DFT results

Ir_Si in C54-TiSi₂(131) (Si/Ti termination, site depth 4.6 Å), cell edges a₀ < b₀ < c₀; rev-vdW-DF2; signed vertical distance of Ir above the clean slab's top atoms: -4.56 Å; Ir displacement from the ideal lattice site: 0.11 Å; closest iridium–silicon contact distance: 2.51 Å; closest iridium–titanium contact distance: 2.53 Å; Bader charge of the iridium atom: -1.36 e; maximum host-atom displacement Δr_max: 0.10 Å